Computed values

* ordered RuGe0.2Si0.8 (P4/mmm, No. 123): r2SCAN mean net atomic charge of Ru from Bader analysis -0.69 e, mean net atomic charge of Ge from Bader analysis 0.38 e, mean net atomic charge of Si from Bader analysis 0.77 e